Simulation summary

r²SCAN predicts that La2Rh4Zn3 (space group Cmce) has a magnetic moment of 0.00 μB per atom.